DFT results

Formula	Space group	Case	Theory	Remark	Result
Ta2NbW5Ge2Si14	P4mm	distant dopant pair	PBEsol	-	DOS within ~0.4 eV of EF 0.234 states/eV per atom; pairwise interaction energy ΔE_int (positive = repulsive) -0.021 eV
TaWSe3Te	P3m1	neutral Te-on-W antisite (next to 6 Se), 36-atom cell	LDA	doubtful: the cells may differ in a second way, such as a distortion that only some of them made, so their differences needn't come from the stated change	DOS within ~0.4 eV of EF 0.453 states/eV per atom
BaMgAg	Pnma	-	r²SCAN+SOC	-	DOS within ~0.4 eV of EF 0.672 states/eV per atom
BaSrGa2Al2	P4mm	neutral H interstitial, 24-atom cell	M06-SX	-	DOS within ~0.4 eV of EF 0.210 states/eV per atom
Au4GeSb3	Pm-3m	neutral Ge-on-Au antisite (next to 6 Sb), 32-atom cell	HSE06	doubtful	DOS within ~0.4 eV of EF 0.415 states/eV per atom
Ca11LaAg8Ga4	I4/mmm	-	LDA	-	DOS within ~0.4 eV of EF 0.674 states/eV per atom
Zr3Co2In3	P31m	neutral N interstitial, supercell of 24 atoms	HSE12s	-	DOS within ~0.4 eV of EF 0.278 states/eV per atom
MgSc2In	Fm-3m	neutral Mg vacancy, 32-atom cell	TASK	-	DOS within ~0.4 eV of EF 0.693 states/eV per atom
TiV4W	F-43m	Ta substituting for vanadium, on 1 of 16 sublattice sites	mBEEF	-	DOS within ~0.4 eV of EF 1.254 states/eV per atom
La3Ga3Al8	Immm	Si substituting for Ga (10-fold site), 1 in 9	PBEsol	-	DOS within ~0.4 eV of EF 0.386 states/eV per atom
Ti2TaNbAl12	P4/mmm	-	LDA	-	DOS within ~0.4 eV of EF 0.306 states/eV per atom
MAX-phase Zr2InN	-	P substituting for N, on 1 of 8 sublattice sites	PBEsol	-	DOS within ~0.4 eV of EF 0.410 states/eV per atom
Sc6Si2C	Fm-3m	-	TM	-	DOS within ~0.4 eV of EF 0.913 states/eV per atom
Na2AgPbCl6	R3	-	LDA	-	DOS within ~0.4 eV of EF 0.286 states/eV per atom
WMoGe2Si2	Amm2	-	HSE06	-	DOS within ~0.4 eV of EF 0.088 states/eV per atom
La2AgF8	C2/m	Ba substituting for La, on 1 of 6 sublattice sites	r²SCAN+SOC	-	DOS within ~0.4 eV of EF 0.215 states/eV per atom